Within r2SCAN, Ru (Fm-3m) (under a constant hydrostatic pressure of 8 GPa, in tension along [100], other stresses relaxed, stress and strain counted from the hydrostatic state) (remark: past the first instability in r2SCAN) is found to have an enthalpy change ΔH at a tensile strain of 25% of 687.1 meV per atom, an enthalpy change ΔH at a tensile strain of 27.5% of 786.3 meV per atom, an enthalpy change ΔH at a tensile strain of 30% of 884.5 meV per atom and an enthalpy change ΔH at a tensile strain of 32.5% of 979.9 meV per atom. Within HSE06+rVV10 on r2SCAN+rVV10 geometries, one Cr atom on free-standing pristine monolayer h-BN, at 2% biaxial tension (remark: the same calculation in r2SCAN+rVV10 missed its lab check) is found to have an E_ads at the most favorable site, referenced to the isolated atom, positive for binding of 0.20 eV and a saddle-point energy for passing through, measured from the free-atom limit of 5.78 eV. antipolar orthorhombic (Pbca) Hf₀.₇₅Zr₀.₂₅O₂ doped with 6.25 cat.% Gd, charge-compensated by oxygen vacancies on 1.56% of the O sites (0 GPa, Hf₂₃Zr₇Gd₂O₆₃ quasirandom supercell, single configuration) was studied in r2SCAN+rVV10, where its cell volume per cation equals 33.58 Å³. An In atom (bonded to 5 O; 2.00 Å from the defect) at an O vacancy (charge 0; the missing O was bonded to 3 In; nearest metals In at 1.6 Å, In at 1.7 Å, In at 2.0 Å and In at 3.8 Å) in indium zinc oxide (amorphous, 5 In per 1 Zn) was studied in HSE06 on r2SCAN geometries (remark: such values missed their lab check, which had only other elements; a learned potential made the glass), where its indium-115 quadrupolar coupling C_Q equals -116 MHz.